{"compound": "uncovered (111) face of rhodium", "system": "surface Rh atom (bonded to 9 Rh, and to W of the adsorbate; 0.2 Å above the adsorbate-free surface's top heavy atom) beside the adsorbed product of the step WF5* → WF4* + F* (earlier: WF6 dissociates at its bond to F), coverage 1.01 per nm²", "method": "PBEsol ΔSCF on r²SCAN+rVV10 geometries", "remark": "its lab check passed, but had no case like this; the product may have lower forms", "Rh 3d5/2 core-level binding energy (CLBE, Fermi-level reference, aligned to one measured peak) [eV]": 307.74, "Rh 3d5/2 core-level shift with respect to the substrate line [eV]": 0.53}